Simulation summary

tetragonal barium peroxide (I4/mmm, tetragonal) by r2SCAN (on a learned potential's structures, which DFT didn't relax again where its forces were small, with any size correction from that potential's own relaxations) -> copper interstitial migration energy along the most favorable pathway 0.178 eV
La8Si8CO28 (P1), no spin by r2SCAN -> density 5.01 g/cm³, cohesive energy (E_coh) 6.77 eV atom⁻¹
Zr5Pb3 (P6_3/mcm, hexagonal), (0001) face by r2SCAN+rVV10 -> workfunction 3.38 eV
wolframite-type manganese molybdate by r2SCAN+U -> density 5.20 g/cm³, signed distance to the hull of all other phases (positive above) -78 meV/atom [measured: MnMoO4 (monoclinic, C2/m): density 4.05 g/cm³ (298 K)]
Zr4NbN4 (I4/m, tetragonal), (001) face by r2SCAN -> workfunction 2.87 eV
MgV3O9 (C2/c, monoclinic) by r2SCAN -> average volume per atom 15.9 Å³/atom
Ho2Pd2In (P4/mbm, tetragonal) by r2SCAN -> average volume per atom 21.4 Å³/atom
Ni2Ir (Immm, orthorhombic), (031) face by r2SCAN+rVV10 -> surface formation energy 2.55 J/m^2
TaBeGa (Imma) by r2SCAN -> enthalpy of formation -0.34 eV atom⁻¹
HfZr5N6 (C2/m, monoclinic) by r2SCAN, harmonic -> lowest zone-center optical phonon frequency from r2SCAN (imaginary modes shown as negative) 122 cm⁻¹, max. phonon frequency at q = 0 (r2SCAN, without NAC) 503 cm⁻¹, DFT (r2SCAN) frequency of the lowest-lying period-doubling lattice mode (imaginary taken as negative) 104 cm⁻¹, largest-magnitude imaginary frequency in the r2SCAN phonon spectrum (shown as negative, 0 if none) 0 cm⁻¹, max. phonon freq. (r2SCAN) 517 cm⁻¹, ⟨ωph⟩ (r2SCAN) 327 cm⁻¹
Hf3C2 (Fddd, orthorhombic) by r2SCAN+rVV10 -> density 12.55 g/cm³, signed distance to the hull of all other phases (positive above) -12 meV/atom, cohesive energy (E_coh) 8.05 eV atom⁻¹, D(EF) 0.28 per eV per atom
Hf4Sn2CN (P-3m1, trigonal) by PBEsol -> shear modulus 91 GPa, modulus of elasticity in tension 229 GPa
GdIBr2 (C2/m, monoclinic) by r2SCAN+rVV10 -> maximum atomic magnetic moment μ_max 6.97 μB, μ0M 0.00 T, energy gain of the FM state over the most stable alternative spin configuration -2 meV per magnetic atom
Hf3Zr9O4 (R32, rhombohedral), (11-26) face by the study of adsorption in HSE06+D4 (starting from r2SCAN's structures) -> adsorption energy ΔE_H calculated with HSE06+D4 -1.53 eV
palladium metaarsenate (PdAs2O6) (P-31m, trigonal), B interstitial by r2SCAN -> binding energy (BE) of one additional B atom -0.59 eV, relaxation volume Ω_rel of an interstitial boron atom 27.7 Å³, change in the cell's net magnetic moment due to a single boron interstitial 2.97 μB
Sr16Ni15OsO48 (Cm, monoclinic) by r2SCAN+U -> shear modulus 48 GPa, modulus of elasticity in tension 122 GPa